{"compound": "ordered SrSnAs₀.₅P₀.₅", "space_group": "Pm, no. 6", "method": "PBEsol", "remark": "doubtful", "mixing energy relative to SrSnAs and SrSnP in the Cmcm structure [meV/atom]": 11.21}